GaAlSb2 (P3m1); MACE-MPA-0 (machine-learned potential); volume 29.8 Å³/atom